Calculated properties

HSE run on H atom in an interstitial position near the boundary between orthorhombic HfO₂(100) and amorphous SiO₂, 4.0 Å into the orthorhombic HfO2 from interface 2, bonded to 1 O at charge +1, bonded to 3 Hf at charge -2 (remark: one site in one model; shallow levels aren't counted) finished: stable charge with the Fermi level at the VBM of orthorhombic HfO2 = 1 e, stable charge with the Fermi level at the CBM of orthorhombic HfO2 = -1 e